Formula	Symmetry	Method	Result
Ag2PbMnF8	P2/m	r2SCAN+U	electrons per atom (filled shells, Ag 4d) 9.9; band centre from the valence band top (filled shells, Ag 4d) -1.09 eV; electrons per atom (filled shells, Pb 6s) 1.9; band centre from the valence band top (filled shells, Pb 6s) -5.86 eV; electrons per atom (filled shells, Pb 6p) 0.6; band centre from the valence band top (filled shells, Pb 6p) -4.35 eV
Ta2Pt2GaAl	Pm	DFT-r2SCAN	nearest neighbours (Pt–Al) 2.59 Å; nearest neighbours (Ta–Pt) 2.60 Å; nearest neighbours (Pt–Ga) 2.61 Å